Simulation summary

With DFT-r2SCAN, we obtain for Sn₄MnTe₄Se (space group I4) an E_form of -0.34 eV per atom.

Calculations on AgNbTaS₄ (space group P3m1) with r2SCAN+D3(BJ) yield an E_form of -1.11 eV per atom.